First-principles data

Q: What does binary-encounter-Bethe (BEB) theory on G0W0 levels//ωB97X-D3(BJ) give for gaseous YCl2(OMe) (name: dichloro(methoxo)yttrium) (remark: not checked against measurements)?
A: The total electron impact ionisation cross-section at 12 eV is 0.394 Å², the total electron impact ionisation cross-section at 15 eV is 2.76 Å², the total electron impact ionisation cross-section at 20 eV is 6.56 Å², the total electron impact ionisation cross-section at 30 eV is 11.5 Å², the total electron impact ionisation cross-section at 50 eV is 15.4 Å² and the total electron impact ionisation cross-section at 70 eV is 16.2 Å².